HSE06 run on Mn2FeCoN4 (I-4) finished: D(E) averaged from about 0.4 eV below to about 0.4 eV above E_F = 0.377 states/eV per atom
PBEsol run on B11 TiAu (P4/nmm), rhenium atom occupying a titanium lattice site, 1-in-16 replacement finished: D(E) averaged from about 0.4 eV below to about 0.4 eV above E_F = 0.634 states/eV per atom
PBEsol run on D011 nickel trialuminide, iron atom occupying an aluminum lattice site (3-fold site), 8.33% Fe-doped finished: D(E) averaged from about 0.4 eV below to about 0.4 eV above E_F = 0.297 states/eV per atom
r²SCAN run on MgCu4Zn3 (P4/mmm), neutral zinc vacancy (site 2 of 3), supercell size: 32 atoms finished: D(E) averaged from about 0.4 eV below to about 0.4 eV above E_F = 0.258 states/eV per atom